Computed values

Calculations on a neutral K vacancy (5-fold site) in K4PtNiH4 in P4/mmm (30-atom cell) with PBE yield a M_tot per cell of 1 μB and a largest atomic spin magnetic moment of 0.410 μB.